Computed values

Crystal  Case  Method  Remark  Result
β-gallium sesquioxide  complex formed by gallium-site germanium and oxygen-site nitrogen  r²SCAN  the host may rearrange around Ge_Ga–N_O(+3)  pair binding energy (isolated defects minus complex) for ($\mathrm{Ge_{Ga}}$–$\mathrm{N_{O}}$)$^{3+}$ formed from $\mathrm{Ge_{Ga}}^{+}$ + $\mathrm{N_{O}}^{2+}$ -0.89 eV
bixbyite diindium trioxide  complex formed by indium-site gallium and indium-site tungsten  HSE06  -  pair binding energy (isolated defects minus complex) for Fermi level at the host's own trapped hole's level 0.09 eV; pair binding energy (isolated defects minus complex) for Fermi level in the middle of the gap 0.21 eV; pair binding energy (isolated defects minus complex) for Fermi level at the conduction band minimum 0.21 eV; pair binding energy (isolated defects minus complex) for neutral pair from neutral constituents 0.21 eV